Computed values

Formula	Space group	measured	Functional	Result
orthorhombic ordered Hf<sub>0.25</sub>Ti<sub>0.75</sub>O<sub>2</sub>	C222	-	PBEsol	crystal density 5.208 g/cm3; average nearest-neighbor distance 1.937 Å; length of lattice vector a 5.398 Å; cell parameter along the b axis 9.841 Å; lattice constant c 5.403 Å; Ti–neighbour distance averaged over the 6 closest atoms 1.959 Å
tetragonal Sn<sub>2</sub>Hf<sub>4</sub>SiGeO<sub>16</sub>	P-4m2	-	PBEsol	crystal density 7.535 g/cm3; average nearest-neighbor distance 1.862 Å; length of lattice vector a 6.690 Å; lattice constant c 6.440 Å; Si–neighbour distance averaged over the 4 closest atoms 1.655 Å; Ge–neighbour distance averaged over the 4 closest atoms 1.762 Å
triclinic B<sub>4</sub>N<sub>2</sub>AsP	P1	-	r2SCAN+D3(BJ)	crystal density 3.643 g/cm3; average nearest-neighbor distance 1.621 Å; length of lattice vector a 3.271 Å; cell parameter along the b axis 5.091 Å; lattice constant c 5.480 Å; P–neighbour distance averaged over the 4 closest atoms 1.939 Å
AlGaSb2	P-4m2	-	PBE	crystal density 4.689 g/cm3; average nearest-neighbor distance 2.694 Å; Al–neighbour distance averaged over the 4 closest atoms 2.695 Å; Ga–neighbour distance averaged over the 4 closest atoms 2.694 Å
Al3InSb4	P-43m	-	r²SCAN	crystal density 4.595 g/cm3; average nearest-neighbor distance 2.702 Å; length of lattice vector a 6.272 Å; In–neighbour distance averaged over the 4 closest atoms 2.805 Å; Al–neighbour distance averaged over the 4 closest atoms 2.688 Å
Ti2GeO6	C2	-	PBEsol	crystal density 2.857 g/cm3; average nearest-neighbor distance 1.771 Å; cell parameter along the b axis 5.600 Å; conventional-cell β 92.49 deg; Ti–neighbour distance averaged over the 4 closest atoms 1.809 Å
rock-salt lead sulphide	-	density 7.5 g/cm³ (cubic), a = 5.94 Å (cubic)	rVV10	crystal density 7.252 g/cm3; average nearest-neighbor distance 3.014 Å; length of lattice vector a 6.029 Å; S–neighbour distance averaged over the 4 closest atoms 3.014 Å
orthorhombic Cd<sub>3</sub>Na<sub>2</sub>Se<sub>2</sub>S<sub>2</sub>	Cmm2	-	PBEsol	crystal density 4.289 g/cm3; average nearest-neighbor distance 2.620 Å; length of lattice vector a 8.594 Å; cell parameter along the b axis 8.848 Å; lattice constant c 6.163 Å; S–neighbour distance averaged over the 5 closest atoms 2.613 Å